Ga2Te2S3 (C2/m); HSE06+D3(BJ) (remark: doubtful: the cell and its end members may not have kept one structure); excess enthalpy over a mechanical mixture of C2/m Ga₂Te₅ and C2/m Ga₂S₅: -5.596 meV per atom